Calculated properties

When gaseous PtCp2 (name: bis(cyclopentadienyl)platinum) is calculated with ωB97M-V//ωB97X-D3(BJ), the C 2p share of the extra electron's orbital in the rearranged anion is 61 %, the Pt 5d share of the extra electron's orbital in the rearranged anion is 38 % and the root-mean-square radius of the extra electron's orbital in the rearranged anion is 2.5 Å.